{"formula": "2H-MoTe₂ (space group P63/mmc) with I replacing 2.08% of the Te atoms (5.4×10²⁰ cm⁻³)", "case": "bulk layered material, ordered neutral dopants, lattice constants fixed at pristine r2SCAN+rVV10 values, SOC neglected", "xc": "TASK on r2SCAN+rVV10 geometries", "remark": "not checked against measurements", "calculated band gap E_g of the undoped host [eV]": 1.085}
{"formula": "4H-SiC", "case": "complex formed by a magnesium substitutional on silicon and an oxygen interstitial (Mg_Si–Oᵢ), polytype 4H, defect charge 0, positions: C (4-fold Si coordination, 1.88-1.90 Å) and Si (4-fold C coordination, 1.88-1.89 Å)", "xc": "r2SCAN", "mean Bader charge on 2 Si atoms at 3.6 Å from the defect centre [e]": 2.75, "mean Bader charge on 2 C atoms at 3.7 Å from the defect centre [e]": -2.74, "Bader atomic charge at a single Si site (distance to defect centre: 3.9 Å) [e]": 2.71, "Bader atomic charge at a single C site (distance to defect centre: 4.2 Å) [e]": -2.68, "Bader atomic charge at a single C site (distance to defect centre: 4.3 Å) [e]": -2.69}
{"formula": "H-decorated O vacancy near the interface of amorphous Al₂O₃ on amorphous SiO₂", "case": "1.2 Å deep in a-Al₂O₃, measured from interface 2", "xc": "r2SCAN", "remark": "one site in one model; a lower structure may be missing; the passivant doesn't stay bonded at the defect; includes a wider rearrangement of the stack; an unsure charge correction; not checked against measurements", "E_b(H) referenced to H interstitial 4.3 Å inside a-SiO₂, bound > 0, E_F = E_V of a-Al₂O₃ [eV]": -0.45}
{"formula": "interstitial Ni in amorphous ZrO₂", "case": "in charge state 0, mean value across supercells", "xc": "DD-PBE0 on r2SCAN geometries", "remark": "not checked against measurements; a learned potential made the glass; an electronic state is unsure", "overall barrier to travel 10 Å from the most stable position [eV]": 1.90}
{"formula": "Ni/Si-terminated NiSi(010) slab with Hf substituted for one of its top-layer Si atoms", "case": "b < a < c setting", "xc": "RPBE on rescaled rev-vdW-DF2 geometries", "remark": "the same calculation in rev-vdW-DF2 missed its lab check on pure metals", "reaction energy ΔE for host + Hf(s) → Hf-substituted host + Si(s) [eV]": -0.12, "energy change on moving the impurity to this site from an equivalent site 5.0 Å below the surface [eV]": -0.92}
{"formula": "GaN", "case": "complex formed by a boron substitutional on gallium and an iron substitutional on gallium (B_Ga–Fe_Ga), charge -1, spin 2, about C1 symmetry, nucleus: Ga with 4 N at 1.92 to 1.96 Å, 3.18 Å from the atom with the most spin", "xc": "PBEsol on HSE06 geometries", "remark": "the isotropic part lacks core polarization", "isotropic hyperfine parameter a(⁶⁹Ga) [MHz]": 12.5, "dipolar hyperfine coupling T(⁶⁹Ga) (A∥ = A_iso + 2T) [MHz]": 0.83}
{"formula": "polar orthorhombic Pca21 phase of HfO₂ with sulfur on 3.12% of the anion sites", "case": "unclamped Hf₃₂O₆₂S₂ supercell, homogeneous polarization inversion that interconverts the polar and nonpolar layers", "xc": "r2SCAN+rVV10", "mean anion–cation relative displacement [Å]": 0.592, "path-averaged effective charge of an anion [e]": -1.94}
{"formula": "amorphous In-Zn-O with In:Zn = 2:1", "case": "O atom (bonded to 4 In; 2.37 Å from the defect) at an O vacancy holding one H (charge +1; as H on metal; the missing O was bonded to 4 In and 1 Zn; nearest metals Zn at 2.1 Å, In at 2.3 Å, In at 2.3 Å, In at 2.5 Å and In at 2.7 Å)", "xc": "LAK on r2SCAN geometries", "remark": "such values missed their lab check; a learned potential made the glass", "C_Q(¹⁷O) [MHz]": 3.08}
{"formula": "reaction Ir(EtCp)(cod)* + H* → Ir(cod)* + EtCpH* on Ir(100)", "case": "EtCpH: 1-ethylcyclopentadiene, cod: 1,5-cyclooctadiene", "xc": "r2SCAN+rVV10//rev-vdW-DF2", "remark": "this method puts whole depositions too far uphill", "ΔE_rxn (species adsorbed separately) [eV]": -3.42}
{"formula": "sublimation 1/2 Mg2(hmds)2(C7H12N3)2(s) → MgC13H30N4Si2(g) (C7H12N3 has SMILES C1CN=C2[N-]CCCN2C1)", "case": "molecular crystal, space group Pbca, 4 formula units per primitive cell, an ordered model of a disordered crystal", "xc": "PBE0-D4//rev-vdW-DF2", "remark": "the same calculation in rev-vdW-DF2 missed its lab check on differences between like compounds", "static sublimation energy without vibrational contributions [kJ mol⁻¹]": 188.7, "ΔH_subl at 298 K (est., static energy less 2RT) [kJ mol⁻¹]": 183.8}
{"formula": "amorphous Ga-Zn-O with Ga:Zn = 5:1", "case": "O atom (bonded to 3 Ga; 3.43 Å from the defect) at an O vacancy (charge +2; the missing O was bonded to 3 Ga; nearest metals Ga at 2.3 Å, Ga at 2.3 Å, Ga at 2.9 Å, Ga at 3.0 Å and Zn at 3.3 Å)", "xc": "LAK on r2SCAN geometries", "remark": "such values missed their lab check; a learned potential made the glass; includes a lasting rearrangement of the glass", "C_Q(¹⁷O) [MHz]": 6.24}
{"formula": "transition state in the aqueous oxidation of the Ge-Ge bond of Ge(GeH3)3-GeH3 (a cluster model of germanium) by H2O2 with NH3", "case": "3 further explicit waters, etchant at 1 mol/L, its parts already together, one-step oxidation; at this point: 2 Ge-O bonds form, Ge-Ge breaks, O-O breaks and H transfer", "xc": "ωB97M-V/SMD//B3LYP-D4", "remark": "probably too high, as this functional overestimates saddles with a long O-O bond", "bond order (Wiberg) of the Ge–Ge linkage to the departing fragment": 0.67, "charge of the central Ge in Knizia's intrinsic atomic orbital scheme [e]": -0.08, "IAO atomic charge on the departing Ge atom [e]": 0.48, "Wiberg bond order (WBO) of the forming germanium–oxygen bond": 0.22}
{"formula": "elementary step SiH₂I₂* → SiHI₂* + H* on the F-precovered (10.1 per nm²) Si-terminated RhSi(011) surface of MnP type, axes b < a < c", "case": "A = 1.58 nm²", "xc": "harmonic transition-state theory on rev-vdW-DF2", "remark": "this method missed its lab check on clean surfaces' barriers; the surface itself rearranges; the layer rearranges into a lower form than its reference; the layer has a lower arrangement that the search missed; the barrier may be too high, as the path starts above the reactants' lowest state; counts from the reactant's rearranged layer; the top may be too high, as its layer is in a higher form than the reactant's; may include a further rebuilding of the surface", "log10(k_1/s⁻¹), forward step, T = 200 °C": -11.0, "log10(k_1/s⁻¹), forward step, T = 300 °C": -7.0, "log10(k_1/s⁻¹), forward step, T = 400 °C": -4.1}
{"formula": "cubic ZnSe", "sg": "F4̄3m, no. 216", "case": "Na substituting for Zn at the Zn core of a 30° Shockley partial, Burgers vector 1/6⟨112⟩, line along ⟨110⟩, glide plane (111), core structure: glide set, unreconstructed, one defect per 16.0 Å of line", "xc": "r2SCAN", "shortest interatomic distance from Na in the bulk crystal (charge state -1) [Å]": 2.67, "net charge on the sodium atom from Löwdin population analysis, for the bulk defect with total charge -1 [e]": 0.62}
{"formula": "amorphous In-Zn oxide (In:Zn = 1:2)", "case": "O atom (bonded to 1 In and 3 Zn at 1.95 to 2.09 Å), defect-free, quenched sample 4", "xc": "r2SCAN with semicore states", "remark": "such values missed their lab check; a learned potential made the glass", "C_Q(¹⁷O) [MHz]": 1.00}
{"formula": "hydroxylated m-HfO₂(1̄11) with 2.3 terminal and 2.3 bridging OH groups per nm²", "case": "band of the bend of OH bonded to Hf (one mode per cell) at the reacting site before the step O-H* + MoF6 → O-MoF5* + HF, simulation cell of 1.3 nm²", "xc": "r2SCAN+rVV10", "remark": "other bonds also changed, which the equation doesn't show", "proportion of the band due to the named motion [%]": 78}
{"formula": "hydroxylated hexagonal (wurtzite) ZnO(101̄0) with terminal OH at 3.0, bridging OH at 3.0 and H₂O at 3.0 per nm²", "case": "C atom (in C4H12NSi; bonded to 3 H and C; one of 2 alike) of the adsorbed product of the step O-H* + SiH2(NEt2)2 → O-SiH2(NEt2)* + HNEt2, 0.75 nm⁻² coverage", "xc": "r2SCAN on r2SCAN+rVV10 geometries", "remark": "the product may have lower forms", "ground-state q_Bader(C) [e]": -0.07, "Bader charge on core-ionised C, counting the hole's positive charge [e]": -1.08, "adsorbate's uptake of Bader electrons in response to core ionisation (overstates the charge transfer)": 0.08, "range of initial-state C 1s core-level shifts among like atoms (max − min) [eV]": 0.14}
{"formula": "neutral In–N bond hydrolysis in In(OH)₂(H₂O)–NHIn(OH)₂(H₂O) (InN cluster model) in water", "case": "neat H₂O, hydrolytic route, 3 added explicit H₂O", "xc": "ωB97M-V/C-PCM//B3LYP-D4", "remark": "this method missed its lab check; the metal has fewer neighbors than in many solids, so may react far more easily than its film; the metal may hold too few waters; ωB97M-V's barriers on metals are below measured ones; forms with a further bridge, which can be much lower, were left out", "Gibbs energy of activation at 25 °C taken as the largest increase from the reactants or any preceding minimum [kJ mol⁻¹]": 55.2, "log₁₀(k_TST/s⁻¹) per bond (pure H₂O, 25 °C)": 3.1}
{"formula": "gaseous Rh(PH2)(chd)", "case": "chd: 1,3-cyclohexadiene", "xc": "ωB97X-D3(BJ)", "dipole moment μ [D]": 3.56}
{"formula": "rutile TiO₂(110) slab chlorinated to 2.6 terminal Cl and 2.6 bridging Cl per square nanometer", "case": "etch step *TiCl2 + *O + HF(g) + HF(g) → *TiCl2-F + *O-H + HF(g), where F is shared with Ti (HF splitting its H-F bond over TiCl2 and O, with a second HF as the proton's relay), site with one Ti initially coordinated to four O (1.83, 1.84, 1.96, 2.01 Å) and two Cl (2.47, 2.50 Å), 1.15 nm² surface cell", "xc": "ωB97M-V//r2SCAN+rVV10", "remark": "not checked against measurements; a barrierless path may exist; a higher saddle may lie on the way; includes the strain of a crowded layer; other bonds change too; sensitive to the slab's thickness; the barrier may be largely the molecule's release from another site; the product isn't quite the equation's; the saddle covers only a later part of the step; the saddle covers only part of the step", "reverse barrier from the adsorbed products [eV]": 1.45}
{"formula": "ZnO in the NaCl (B1) structure with 4.17% tin on the metal sites and compensating metal vacancies on 4.17% of them", "case": "stress-free, Zn₄₄Sn₂O₄₈ SQS supercell, one configuration", "xc": "PBEsol", "remark": "the same calculation in r2SCAN+rVV10 missed its lab check", "total energy difference with respect to the wurtzite phase [meV per formula unit]": 140.9}
{"formula": "Cl-exchanged α-quartz SiO₂(0001) (9.7 geminal silanols per nm², 6.3 OH→Cl exchanges per nm²)", "case": "one impact of a neutral 25 eV Ar atom, normal incidence, aimed 0.1 Å from the highest Si atom, on a line passing 1.97 Å from Cl 2.7 Å above the top and 1.32 Å from H 1.7 Å above the top, slab at 0 K", "xc": "r2SCAN+rVV10 on r2SCAN geometries", "remark": "not checked against measurements; one trajectory, not a mean; too near zero to tell its sign", "post-impact energy of the relaxed slab and all species leaving it, kinetic energy excluded, with respect to the original slab and the isolated projectile [eV]": 0.35}
{"formula": "amorphous In-Ga-Zn-O (In:Ga:Zn = 3:2:1)", "case": "In atom (bonded to 5 O; 3.73 Å from the defect) at an O vacancy (charge +2; the missing O was bonded to 2 In, 1 Ga and 1 Zn; nearest metals In at 2.3 Å, In at 2.3 Å, Ga at 2.3 Å, Zn at 2.4 Å and Ga at 3.6 Å)", "xc": "r2SCAN", "remark": "not checked against measurements; a learned potential made the glass; includes a lasting rearrangement of the glass; without the cell's charged background, about 0.2 eV higher per unit of positive charge; with the core hole its sign may differ", "initial-state In 1s binding energy relative to the average for indium in the defect-free film [eV]": 0.14, "initial-state In 1s core-level binding energy shift relative to the same atom in the defect-free structure [eV]": -0.03}
{"formula": "BN", "sg": "F-43m", "case": "Mn on B's site, net spin 3 μB at charge +1 and 4 μB at charge 0, in a metastable form at charge +1", "xc": "DD-r2SCAN", "remark": "the carrier changes its orbital on the way; such barriers missed their lab check, and real ones can be far lower", "non-radiative hole-capture barrier by Marcus theory, starting from charge state 0 [eV]": 0.67}
{"formula": "cubic ordered AlSb₀.₇₅As₀.₂₅", "sg": "P4̄3m, no. 215", "case": "strontium substitutional on aluminum (Sr_Al), ordered alloy, at the chemical-potential limit that minimizes the defect formation energy, μ_Sr = -2.3 eV and μ_Al = -0.42 eV referenced to the elements", "xc": "r2SCAN+rVV10 with HSE06 band edges", "remark": "not converged with the cell's size; the defect may not keep this charge in a larger cell; not checked against measurements", "E_f(q = +2, E_F = E_VBM) [eV]": 2.93}
{"formula": "an N vacancy near the interface of h-BN on monolayer WSe2", "case": "5.1 Å into the h-BN from interface 1, at a site bonded to 3 B, Fermi level at the VBM of monolayer WSe2, against N2 molecules", "xc": "HISS", "remark": "one site in one model; includes a wider rearrangement of the stack; not checked against measurements", "E^f (q = +1) [eV]": 6.66}
{"formula": "cubic Y2O3", "sg": "Ia-3", "case": "Ge on Y's site, charge 0, spin 1/2, on the Y site with 6 O at a mean 2.28 Å, about C3 symmetry, nucleus: Ge with 3 O at 1.89 Å, part of the defect and with the most spin", "xc": "r2SCAN on HSE06 geometries", "remark": "this charge is never the stable one", "e²qQ/h of ⁷³Ge [MHz]": 6.76, "Voronoi spin population of the atom [electrons]": 0.462}
{"formula": "AlN(101̄0) surface with one NH₂ on every surface Al atom and one H on every surface N atom", "case": "etch step *Al + *NH + HF(g) + NH3(g) → *Al-F + *NH-H + NH3(g) (HF splitting its H-F bond over Al and NH, with NH3 as the proton's relay), in-plane cell area of 0.93 nm²", "xc": "HSE06-D3(BJ)//r2SCAN+rVV10", "remark": "not checked against measurements; a barrierless path may exist; a higher saddle may lie on the way; other bonds change too; the saddle covers only a later part of the step", "activation energy relative to an intermediate [eV]": 0.54, "ΔE‡ measured from the separated reactants [eV]": -0.93, "maximum energy increase from any state to any later state along the reaction path, counting desorption [eV]": 0.95}
{"formula": "zinc-blende GaAs", "sg": "F-43m", "case": "Zn on Ga's site next to a vacancy of As, charge +1, spin 1/2, about Cs symmetry, nucleus: As with 4 Ga at 2.45 to 2.47 Å, 2.45 Å from the atom with the most spin", "xc": "HSE06", "remark": "this charge is never the stable one", "arsenic-75 quadrupolar coupling constant C_Q [MHz]": 20.7, "η_EFG": 0.58, "Voronoi spin population of the atom [electrons]": 0.046, "s contribution to the site's PAW-sphere spin magnetisation [electrons]": 0.002, "PAW-sphere p spin population of the atom [electrons]": 0.019, "d-orbital spin population in the atom's PAW sphere [electrons]": 0.002}
{"formula": "amorphous In-Zn-O with In:Zn = 1:5", "case": "Zn atom (bonded to 4 O at 1.94 to 2.11 Å), pristine, quenched model 5", "xc": "LAK on r2SCAN geometries", "remark": "such values missed their lab check; a learned potential made the glass", "nuclear quadrupole coupling constant C_Q of ⁶⁷Zn [MHz]": -19.3}
{"formula": "m-HfO₂(010) between two W(110) contacts (5.6 extra O/nm²)", "case": "O atom (bonded to 2 Hf at 2.05 to 2.17 Å and 2 W at 2.08 to 2.34 Å; 2.4 Å from the defect's centre; 1.8 Å into the monoclinic HfO2(010) from the electrode's outer plane) at interstitial H (1.3 Å outside the electrode's outer plane) in a stack", "xc": "PBEsol ΔSCF on r2SCAN geometries", "remark": "atoms' shifts narrowly missed their lab check; one small model of the interface; the oxide's binding energies are probably too high", "Fermi-level-referenced O 1s binding energy (calibrated with one measured line) [eV]": 531.26}
{"formula": "elementary step AlH₂(acac)(ads) → AlH₂(ads) + acac(ads) on NiAl(100) with Al termination", "case": "acac: acetylacetonate", "xc": "r2SCAN+rVV10//rev-vdW-DF2", "remark": "the same calculation in rev-vdW-DF2 missed its lab check", "TS energy vs. gas-phase reactant [eV]": -3.00}